Calculated properties

* amorphous mixed oxide of indium, gallium and zinc in the atomic proportions 2:3:1, O atom (neighbours Ga at 1.81 Å (which has 4 O), Ga at 1.83 Å (4 O), In at 2.41 Å (5 O); 3.91 Å from the defect) at an O vacancy holding two H (charge 0; as two H on metals; the missing O was bonded to 2 In, 1 Ga and 1 Zn; nearest metals In at 1.8 Å, Ga at 2.1 Å, Zn at 2.4 Å, In at 2.4 Å and In at 3.4 Å): r2SCAN ΔSCF (remark: not checked against measurements; a learned potential made the glass) ΔE_B(O 1s) with respect to the pristine-film O average 0.05 eV
* the gas-phase dissociative electron attachment e⁻ + H2NO → HNO⁻ + H: PBE0-D3(BJ)//ωB97X-D3(BJ) (remark: not checked against measurements) thermodynamic threshold (T = 0 K) 2.42 eV
* SiO₂(101) (α-cristobalite, 4.9 single silanols/nm²), band of the rock of CH3 bonded to N (mixed with the antisymmetric deformation of CH3 bonded to N; the 2nd highest in wavenumber of 5 such; one mode per cell) at the reacting site after the step O-H* + SiMe2(NMe2)2 → O-SiMe(NMe2)2* + CH4, 1.6 nm² supercell: r2SCAN+rVV10 (remark: not checked against measurements; the product may have lower forms) out-of-plane IR intensity per cell 1.1 km/mol
* LuRhSn (P-62m), DFT-r2SCAN optimised crystal structure: r2SCAN + Boltzmann transport with a constant mean free path (remark: this method missed its lab check) apparent carrier density 1/(e·abs(⟨R_H⟩)) at 295 K 2.03 ×10²² cm⁻³, μ_H(295 K) per nm of mean free path 1.71 cm²/Vs
* one added water molecule (whole or as two hydroxyls) in amorphous In-Ga-Zn oxide (In:Ga:Zn = 1:3:2), at a site beside a void where it rests at charge 0 as two hydroxyls, with O bonded to Ga at 1.86 Å, Zn at 1.94 Å, and O bonded to Ga at 1.87 Å, Fermi level at the conduction band minimum, against water vapour: HSE06 (relaxed in HSE06) (remark: a learned potential made the glass; not checked against measurements, and a related check on crystals missed; without dispersion; one site in one model) formation energy at charge 0 -0.87 eV
* gaseous Ti(SH)4, name: tetrakis(sulfanyl)titanium: binary-encounter-Bethe (BEB) theory on Hartree-Fock orbitals with an ωB97M-V threshold (remark: not checked against measurements; Hartree-Fock's electronic state may differ from DFT's) total electron impact ionisation cross-section at 10 eV 0.0578 Å², total electron impact ionisation cross-section at 12 eV 0.985 Å², total electron impact ionisation cross-section at 15 eV 3.67 Å², total electron impact ionisation cross-section at 20 eV 8.44 Å², total electron impact ionisation cross-section at 30 eV 14.1 Å², total electron impact ionisation cross-section at 50 eV 18.1 Å²
* native cobalt oxide, modelled as wurtzite CoO(0001) with 5.7 bridging OH/nm², reaction Ru(EtCp)2 → C14H17Ru* + H* (by C-H scission, and then H2O leaves to the gas; Ru(EtCp)2 = bis(ethylcyclopentadienyl)ruthenium) at a full inhibitor layer of acetylacetone (enol) (bound by Hacac + OH* → C5H7O2* + H2O; 2.8 per nm²), 1.40 nm² surface unit cell: r2SCAN+rVV10 (remark: not checked against measurements; from a constrained structure, not a true saddle; other bonds change too; the highest top is that of the by-product's leaving; the true top may be higher) ΔE‡ relative to the separated reactants 2.59 eV, activation barrier relative to the adsorbed state 3.40 eV, energy of an earlier top, at which the bonds change (relative to the separated reactants) 1.69 eV
* hexagonal La₂O₃ (P-3m1), pair made of a substitutional nitrogen impurity at the oxygen site and a vacant lanthanum site, charge +1, spin 1/2, on the O site with 4 La at a mean 2.39 Å, about C1 symmetry, nucleus: O with 1 N at 1.36 Å and 3 La at 2.59 to 2.67 Å, 1.36 Å from the atom with the most spin: hybrid DFT (HSE06) PAW-sphere p spin population of the atom 0.121 electrons
* MoOBr₃ on C-precovered Mo(110) (8.9 C/nm²), 1.12 nm² surface supercell: rev-vdW-DF2 (remark: this method missed its lab check on clean surfaces; the surface itself rearranges; an adsorbed state may be short-lived; the layer has a lower arrangement that the search missed; may include a further rebuilding of the surface) adsorbate binding energy (negative = attractive) -5.94 eV, adsorption energy difference from the bare surface (positive if weaker) -0.02 eV
* interfacial O vacancy in the SiO₂/Si(001) model 2, 1.4 Å into the amorphous SiO2 from interface 1, total charge 0, reaction: Si-Si + H2O → Si-OH + H-Si: r2SCAN+rVV10 (remark: one path at one site in one model; not checked against measurements) E_TS relative to neutral site + H₂O(g) 1.01 eV, final-state energy on the reaction path, measured from the unreacted neutral site and isolated H₂O -1.26 eV
* hydroxylated (-111) surface of monoclinic HfO₂ with 2.3 terminal and 2.3 bridging OH groups per nm², Si atom (in ClSi; bonded to Cl, and to 2 O of the surface) of reacted SiCl2 (split into ClSi (on Hf and O) and Cl (on Hf)), coverage 0.76 × 10¹⁴ cm⁻²: r2SCAN on r2SCAN+rVV10 geometries (remark: other products may be lower) Bader charge on Si in the ground state 1.68 e, final-state Bader charge of Si, including the core-hole charge 1.79 e, gain in QTAIM electron population of the adsorbate due to the core hole (exaggerates the charge transfer) 0.54
* amorphous InGaZnO₄, O atom (of a hydroxyl; neighbours Zn at 1.91 Å (which has 4 O), Ga at 2.13 Å (5 O), In at 2.31 Å (6 O); H at 0.979 Å; 0.98 Å from the defect) at interstitial H (charge +1; as a hydroxyl; nearest metals Zn at 2.2 Å, In at 2.5 Å, In at 2.6 Å, Ga at 2.6 Å and In at 2.7 Å): r2SCAN ΔSCF (remark: a learned potential made the glass; without the cell's charged background, about 0.2 eV higher per unit of positive charge) ΔE_B(O 1s) with respect to the pristine-film O average 1.96 eV
* isolated neutral Cu–W atom pair, pair energy minus the sum of the isolated-atom energies, lowest state found: scalar-relativistic CCSD(T) (remark: not checked against measurements) interatomic potential at 0.35 Å 7597.5 eV, interatomic potential at 0.7 Å 736.9 eV, interatomic potential at 0.8 Å 413.2 eV, interatomic potential at 0.9 Å 241.8 eV
* clean Ru(0001), (cyclopentadienyl)tris(dimethylamido)hafnium adsorbed on a full inhibitor layer of benzaldehyde (bound by benzaldehyde → C7H5O* + ½ H2; 2.5 per nm²), 1.57 nm² surface unit cell: transition-state theory on r2SCAN+rVV10 (remark: not checked against measurements; with estimated vibrations) Arrhenius activation energy for molecular desorption (250 °C) 0.90 eV, log10(ν_des / s⁻¹) for desorption of the intact molecule at 250 °C 19.1, common logarithm of k_des in s⁻¹ for the molecularly adsorbed species leaving intact at 150 °C 8.3, common logarithm of k_des in s⁻¹ for the molecularly adsorbed species leaving intact at 250 °C 10.4, common logarithm of k_des in s⁻¹ for the molecularly adsorbed species leaving intact at 350 °C 11.8
* H₃PO₄ attack on a SiF₃-OSiH₃ cluster representing SiO₂ with Si–O bond rupture in aqueous medium, plus 3 explicit H2O, etchant conc. 1 M, proceeding associatively on a path other than the lowest found: PBE0-D3(BJ)/SMD//B3LYP-D4 (remark: this method missed its lab check; rough, as a constrained structure stands in for a saddle) ΔG‡ at 25 °C (maximum rise in G from the reactants or any prior minimum) 48.0 kJ mol⁻¹
* gaseous Al(CH3O)I2, 10 Pa in 100 Pa of N2: unimolecular rate theory on ωB97M(2)//PBE0-D3(BJ) (remark: the same calculation in ωB97M-V missed its lab check on main-group rates) log10 of the total unimolecular decomposition rate constant in s⁻¹ at 100 °C, one-step channels -13.3, log10 of the total unimolecular decomposition rate constant in s⁻¹ at 200 °C, one-step channels -7.7, log10 of the total unimolecular decomposition rate constant in s⁻¹ at 300 °C, one-step channels -4.1, log10 of the total unimolecular decomposition rate constant in s⁻¹ at 400 °C, one-step channels -1.5, decomposition temperature at a total one-step unimolecular rate of 0.01 s⁻¹ 375 °C
* Al(CH3)3 adsorbed on Al-terminated θ-CuAl2(001) precovered with 2.2 acac per nm², 1.83 nm² cell, acac: acetylacetonate: r2SCAN+rVV10//rev-vdW-DF2 (remark: the same calculation in rev-vdW-DF2 missed its lab check on clean surfaces; the layer has a lower arrangement that the search missed) adsorbate binding energy (negative = attractive) -0.50 eV
* HfZrO₄ (P-1), interstitial hydrogen atom, alloy with an ordered atomic arrangement: DFT (r2SCAN) QTAIM charge of the H atom with the defect in the +1 charge state 0.59 e, QTAIM charge of the H atom with the defect in the -1 charge state -0.52 e
* WC (P-6m2), Mn migration by the vacancy mechanism, on W's site, paired with a vacancy of W: RPBE on r2SCAN geometries (remark: not checked against measurements) binding energy of the solute–vacancy pair (positive values mean binding) 0.10 eV
* freestanding 6-cation-layer (001) slab cleaved from bulk C2/m β-Ga₂O₃, 2×1 slab with H₂O adsorbed on both sides, 5 per 37 Å² on each, indexed to a 12.2 × 3.0 × 5.8 Å cell: r2SCAN+rVV10 (remark: not checked against measurements) mean Bader charge of the cations in cation layer 1, counted inward from the surface and averaged over the two faces 1.95 e, mean Bader charge of the cations in cation layer 2, counted inward from the surface and averaged over the two faces 1.96 e, mean Bader charge of the cations in cation layer 3, counted inward from the surface and averaged over the two faces 1.95 e
* H-covered Si(001)-2×1, with one C atom just under the site, reaction Si3H8(g) + H* → SiH3* + Si2H6(g) (exchange with a surface group; the molecule's Si atom gives one of its own H atoms to the leaving group, and takes the surface's) at a surface Si atom, 2.36 nm² cell: r2SCAN+rVV10 (remark: the saddle covers only part of the step) zero-point vibrational contribution to the activation energy out of the adsorbed precursor state -0.08 eV, ΔZPE of the transition state relative to the separated reactants -0.05 eV
* N on O's site in a stack of orthorhombic Hf0.5Zr0.5O2 between W(001) electrodes, 1.8 Å from the electrode's outer plane at interface 2, at a site bonded to 1 W + 2 Zr, 7.5×10¹³ per cm²: hybrid DFT (HSE06) (remark: one site in one model; only its sign was checked against measurements) shift of the metal/oxide barrier for electrons (positive toward higher effective work function) -0.05 eV
* wurtzite BeO (P6₃mc), pair made of a vacant oxygen site and an interstitial hydrogen atom, charge-state-specific ground-state geometry: DFT (r2SCAN) (remark: not checked against measurements) minimum eigenvalue of the elastic dipole tensor P(q = -1), electron chemical potential at the VBM (positive for a defect that expands the host) 2.1 eV, second-largest principal value of the elastic dipole tensor P_ij at q = -1 with the Fermi level at the valence band edge (positive sign for expansion) 4.9 eV, largest principal value of the elastic dipole tensor in charge state -1 with the Fermi level at the VBM (positive for lattice expansion) 7.7 eV
* an O vacancy holding one H in amorphous In-Ga-Zn oxide (In:Ga:Zn = 5:1:6): DFT (r2SCAN) (remark: a learned potential made the glass; not checked against measurements; in r2SCAN it would probably ionise first at some sites) σ(E_m,min) over sites, metal-bound H → OH, q = +1 0.30 eV, site-to-site standard deviation of the lowest H hopping barrier, metal-to-metal hops, q = +1 0.42 eV